Simulation summary

PF₃ adsorbed on CO-precovered Ru(0001) with 5.7 CO per nm², 1.59 nm² surface supercell | rev-vdW-DF2 | shortest bond from adsorbate P to surface Ru: 2.22 Å | longest F-P bond length within the adsorbate: 1.58 Å